DFT results

Formula	System	Theory	Remark	Result
isolated neutral Cr–Ge atom pair	lowest electronic state found, interaction energy divided by the bare nuclear Coulomb repulsion	scalar-relativistic r2SCAN	not checked against measurements	screening function φ(0.6 Å) 0.0369; screening function φ(0.7 Å) 0.0256; screening function φ(0.8 Å) 0.0182; screening function φ(0.9 Å) 0.0129; screening function φ(1 Å) 0.00908; screening function φ(1.1 Å) 0.00631
isolated neutral K–Ag atom pair	lowest electronic state found, interaction energy divided by the bare nuclear Coulomb repulsion	scalar-relativistic r2SCAN	not checked against measurements	screening function φ(2 Å) 0.000191; screening function φ(2.2 Å) -3.6e-05; screening function φ(2.4 Å) -0.000181